First-principles data

With EV93, we obtain for the (110) surface of MgHfZrZn in No. 99 (6.5 Å film) a work function of 3.26 eV.